Simulation summary

Q: What does HSE06 give for zinc-blende aluminium arsenide ((001) plane strained biaxially by +1.5%)?
A: The calculated E_gap is 1.95 eV.
As measured, unstrained AlAs (zinc blende, F-43m) has a band gap of 2.2 eV (300 K).

Task: estimate the BEEF-vdW result for Ca2MgSTe2 (No. 71) (remark: doubtful).
Answer: electron effective mass 0.50 mₑ

Q: What does MACE-MPA-0 (machine-learned potential) give for Al5As3Bi2 (R3m)?
A: The volume is 26.8 A^3/atom.

Q: What does r2SCAN give for Lu2S2Te (No. 71)?
A: The volume is 28.2 A^3/atom.

Q: What does HSE03 give for MgPdSn (No. 216)?
A: The mean density of states in a window of roughly ±0.2 eV centred on E_F is 0.385 states/eV per atom, the average band velocity magnitude at E_F is 11.13 10⁵ m/s, the Voigt–Reuss–Hill shear modulus is 28.33 GPa, the E_Hill is 76.30 GPa, the elastic stiffness constant C11 is 120.8 GPa and the elastic stiffness constant C12 is 63.97 GPa.

Q: What does PET-OMAD-S (machine-learned potential) give for AlTa8 (No. 139) ((001) plane strained biaxially by +1%)?
A: The lowest optical-branch frequency at the BZ center (negative for an imaginary mode) is 47.68 cm^-1.

Task: estimate the PBEsol result for AsBa2P7 (No. 1).
Answer: calculated minimum direct energy gap 0.809 eV

Task: estimate the rVV10 result for CuMo2 (No. 139).
Answer: mean density of states in a window of roughly ±0.2 eV centred on E_F 1.112 states/eV per atom and average band velocity magnitude at E_F 2.564 10⁵ m/s

Task: estimate the PBEsol+D3(BJ) result for zinc-blende gallium mononitride.
Answer: average ε_∞ 5.909, direction-averaged n(0) 2.431 and optical anisotropy Δn (n_e − n_o) 0.000
In experiments on it, the electronic permittivity is 5.35 (zinc blende, single crystal, 300 K) and the refractive index is 2.5 (zincblende, at 413 nm).

Task: estimate the HSE06 result for CuCdAlS3 (Cm).
Answer: lowest optical-branch frequency at the BZ center (negative for an imaginary mode) 61.84 cm^-1

Task: estimate the HSE06 result for Cd3HgS4 (No. 65).
Answer: calculated minimum direct energy gap 0.754 eV

Q: What does PBEsol give for AgAlAu2 (No. 65)?
A: The mean density of states in a window of roughly ±0.2 eV centred on E_F is 0.267 states/eV per atom, the average band velocity magnitude at E_F is 10.48 10⁵ m/s, the Voigt–Reuss–Hill shear modulus is 24.88 GPa, the E_Hill is 70.55 GPa, the directionally averaged bare plasma frequency is 7.577 eV and the product of resistivity and electron mean free path, averaged over directions is 9.907 10⁻¹⁶ Ω m².